{"compound": "tetragonal Y3Fe2Hg", "space_group": "P4/mmm", "method": "DFT (r2SCAN)", "remark": "not the ground state; doubtful: it relaxed to a cell whose proportions differ from the given one's by over 8%", "ΔHf [eV/atom]": -0.1}
{"compound": "rhombohedral Ge4Te3Se", "space_group": "R3m", "method": "DFT (LDA)", "ΔHf [eV/atom]": -0.1}
{"compound": "cubic ScLaAgCu", "space_group": "F-43m", "method": "DFT (r2SCAN)", "ΔHf [eV/atom]": -0.1}
{"compound": "monoclinic Y2C3N6", "space_group": "C2/m", "method": "DFT (PBEsol)", "ΔHf [eV/atom]": -0.9}